Crystal & System & Theory & Shortest bond length In-Cl [Å] & Longest bond length In-Cl [Å] & Shortest bond length In-O (to the surface) [Å] & Longest bond length In-O (to the surface) [Å] & Height above the adsorbate-free surface's top heavy atom [Å] \\
\hline
hydroxylated monoclinic HfO2(-111), with 2.3 terminal OH and 2.3 bridging OH per nm² & In atom (bonded to 3 Cl, and to 2 O of the surface) of intact adsorbed InCl3, coverage 0.76 per nm² & r2SCAN+rVV10 & 2.35 & 2.54 & 2.12 & 2.29 & 0.8 \\